DFT results

| compound | space group | system | method | remark | result |
|---|---|---|---|---|---|
| Fe$_2$Cs$_2$TeI$_7$ | P1 | middle impurity pair | WC | not the ground state | net magnetic moment of the simulation cell (spin only) 18 μB; max. atomic spin moment m$_s$ 3.664 μB |
| In$_6$TeS$_2$Se$_3$ | P3m1 | point defect P$_\text{S}$ (site 1 of 2), x_P = 12.5% | rVV10 | doubtful | net magnetic moment of the simulation cell (spin only) 0.333 μB; max. atomic spin moment m$_s$ 0.065 μB |
| FeCu$_3$Se$_4$ | P$\bar{4}$3m | neutral point defect Va$_\text{Se}$, 32 atoms per supercell | DFT-HSE06 | - | net magnetic moment of the simulation cell (spin only) 12.01 μB; max. atomic spin moment m$_s$ 3.504 μB |
| Ga$_3$InP$_3$As | R3m | point defect Si$_\text{As}$, 1 in every 4 substituted | rev-vdW-DF2 | doubtful: the moment doesn't fit the electron count, so bands are partly filled on this k-mesh | net magnetic moment of the simulation cell (spin only) 0.559 μB; max. atomic spin moment m$_s$ 0.076 μB |
| CaBi2O6 | P42/mnm | neutral O vacancy (site 1 of 2), 36-atom cell | DFT (LDA) | - | net magnetic moment of the simulation cell (spin only) 0.000 μB; max. atomic spin moment m$_s$ 0.000 μB |
| CrI$_3$ | P$\bar{3}$1m | neutral point defect H$_\text{i}$, 24 atoms per supercell | r2SCAN+D3(BJ) | - | net magnetic moment of the simulation cell (spin only) 19 μB; max. atomic spin moment m$_s$ 3.360 μB |
| AlGa$_5$InSb$_7$ | Cm | neutral point defect Va$_\text{Ga}$ (site 3 of 5), 42 atoms per supercell | DFT-HSE06 | doubtful | net magnetic moment of the simulation cell (spin only) 0.000 μB; max. atomic spin moment m$_s$ 0.001 μB |
| CaPdO3 | Cmcm | N substituting for O (5-fold site), 1 in 30 | DFT-PBEsol | - | net magnetic moment of the simulation cell (spin only) 1 μB; max. atomic spin moment m$_s$ 0.592 μB |
| MnFeBr4 | R-3m | neutral H interstitial, 24-atom cell | DFT-HSE06 | - | net magnetic moment of the simulation cell (spin only) 35 μB; max. atomic spin moment m$_s$ 4.643 μB |
| TiZr$_2$HfO$_8$ | C2/m | neutral point defect Va$_\text{Zr}$, 36 atoms per supercell | r2SCAN+rVV10 | - | net magnetic moment of the simulation cell (spin only) 4 μB; max. atomic spin moment m$_s$ 1.064 μB |
| spinel Ge$_3$N$_4$ | - | point defect Rh$_\text{Ge}$ (4-fold site), 1 in every 12 substituted | DFT-r2SCAN | doubtful: the moment doesn't fit the electron count, so bands are partly filled on this k-mesh | net magnetic moment of the simulation cell (spin only) 0.834 μB; max. atomic spin moment m$_s$ 0.483 μB |
| Zn$_4$Cd$_4$Se$_7$Te | Pm | point defect Au$_\text{Zn}$ (site 4 of 4), 1 in every 8 substituted | DFT-PBEsol | doubtful | net magnetic moment of the simulation cell (spin only) 0.189 μB; max. atomic spin moment m$_s$ 0.038 μB |
| tetragonal GaAgS$_2$ | - | point defect Ru$_\text{Ga}$, 1 in every 10 substituted | DFT (LDA) | - | net magnetic moment of the simulation cell (spin only) 1 μB; max. atomic spin moment m$_s$ 0.596 μB |
| tetradymite-type Sb2SeTe2 | R-3m | Mo substituting for Sb, 1 in 14 | r2SCAN+rVV10 | - | net magnetic moment of the simulation cell (spin only) 3 μB; max. atomic spin moment m$_s$ 2.235 μB |
| theta-Al$_2$O$_3$ | C2/m | point defect P$_\text{O}$ (site 1 of 3), 1 in every 36 substituted | r2SCAN+rVV10 | doubtful: the cell isn't fully relaxed | net magnetic moment of the simulation cell (spin only) 1 μB; max. atomic spin moment m$_s$ 0.375 μB |
| L21 GaCo$_2$Fe | - | point defect Au$_\text{Fe}$, 1 in every 8 substituted | DFT-PBEsol | doubtful | net magnetic moment of the simulation cell (spin only) 37.34 μB |